{"compound": "CdZnGeSe₄", "space_group": "No. 82", "method": "PET-MAD-S 1.6+D3(BJ) (machine-learned potential)", "remark": "without LO-TO splitting", "maximum zone-center phonon frequency (no LO-TO splitting) [1/cm]": 276}
{"compound": "KRb₃Br₂Cl₂F₄", "space_group": "No. 38", "method": "LDA", "directionally averaged hole effective mass (harmonic mean) [m0]": 2.554}
{"compound": "CsBiTe₂", "space_group": "No. 166", "method": "PBEsol", "remark": "doubtful: two programs disagree under PBEsol", "κl,avg (300 K) [W/m-K]": 1.486, "lattice thermal conductivity κ⊥ (normal to c) at 300 K [W/m-K]": 1.575, "phonon thermal conductivity along the c-axis at 300 K [W/m-K]": 1.308, "isotropic average of the lattice thermal conductivity tensor at 300 K in the absence of isotopic disorder [W/m-K]": 1.490}
{"compound": "MoTaO₄", "space_group": "No. 113", "method": "CHGNet 0.3.0 (machine-learned potential)", "remark": "doubtful: it relaxed to a cell whose proportions differ from the given one's by over 8%", "B0 [GPa]": 175}
{"compound": "BaCo₂Sb₂", "space_group": "No. 139", "system": "lattice parameters set to BaRh₂Sb₂ values", "method": "TM", "magnetization M [μB per atom]": 0.23}
{"compound": "AgCuCdSiSe₄", "space_group": "No. 82", "method": "PBEsol", "remark": "doubtful", "κl,avg (300 K) [W/m-K]": 1.409, "lattice thermal conductivity κ⊥ (normal to c) at 300 K [W/m-K]": 1.522, "phonon thermal conductivity along the c-axis at 300 K [W/m-K]": 1.184, "isotropic average of the lattice thermal conductivity tensor at 300 K in the absence of isotopic disorder [W/m-K]": 1.417}
{"compound": "MgScNO", "space_group": "No. 123", "system": "uniaxially strained by -2.4% along [001]", "method": "PET-MAD-S 1.6 (machine-learned potential)", "atomic volume [Å^3/atom]": 10.4}
{"compound": "ZrV2S2Se4", "space_group": "C2/m", "method": "r²SCAN+rVV10", "DOS within ~0.2 eV of EF [states/eV per atom]": 0.426, "spin polarization P close to the Fermi level [%]": 78.77, "largest atomic spin magnetic moment [μB]": 1.214}